First-principles data

* PdNiGe in P4/nmm: MS-PBEl N(E) within ~0.4 eV of E_F 0.216 states/eV per atom
* Zr3Ir4 in R-3, Pd substituting for Ir (Pd_Ir) (14-fold site), 1 out of 16: DFT (LDA) N(E) within ~0.4 eV of E_F 0.582 states/eV per atom
* Hf2GaN in R-3m, (11-20)-oriented surface, film 4.8 angstroms in thickness: DFT-r2SCAN mean nearest-neighbour (NN) spacing 2.298 Å, geometric slab thickness excluding atomic radii 3.098 Å, minimum interatomic distance 2.096 Å
* MgZr2N in R3m, neutral O interstitial, 28-atom cell: DFT-r2SCAN N(E) within ~0.4 eV of E_F 0.531 states/eV per atom
* Pb3O4 in P4_2/mbc: DFT-HSE06 (remark: doubtful: it includes the strain energy of another functional's geometry) E_form -1.01 eV/atom; vs experimental value: formation enthalpy = -1.064 eV/atom (298.15 K)
* PbCdSn2Te4 in P2/m, neutral Cd-on-Pb antisite (Cd_Pb), 32-atom supercell, referenced to the pure elements: MS1 (remark: doubtful: it includes the strain energy of another functional's geometry) defect formation enthalpy ΔH_f 0.26 eV
* ordered Co3Si0.5Ge1.5 in Cm: DFT-PBEsol E_form -0.21 eV/atom
* Y4Sc3 in I4/mmm: DFT-PBEsol calculated E_gap 0.00 eV
* ordered Ti5Si0.5Ge0.5 in C2/m: SCAN+rVV10 (remark: doubtful: it includes the strain energy of another functional's geometry) energy of mixing ΔE_mix (reference states: Ti5Si and Ti5Ge, both in space group Cmmm) 1.006 meV per atom
* SrCu2O3 in Cmmm, H substituting for O (H_O) (6-fold site), 1 out of 18: DFT-PBEsol substitution energy 2.55 eV
* BaCuSn in P6_3/mmc, neutral Ba vacancy (V_Ba), 24-atom supercell, referenced to the pure elements: DFT-r2SCAN defect formation enthalpy ΔH_f 3.76 eV
* CaLa5S8 in I-4, Zr substituting for La (site 1 of 2), 1 in 10: vdW-DF-cx substitution energy 2.22 eV